Crystal; Symmetry; System; Theory; Ga p-orbital character of the CBM in the freestanding monolayer [%]; Proportion of phosphorus s states at the bottom of the conduction band of a free-standing single layer [%]; P p-orbital character of the CBM in the freestanding monolayer [%]; Proportion of sulfur s states at the bottom of the conduction band of a free-standing single layer [%]; S p-orbital character of the CBM in the freestanding monolayer [%]
Ag1 Ga1 P2 S6; C2; orbitals: Ag Ga P S; r²SCAN+rVV10; 0.00; 9; 3; 10; 37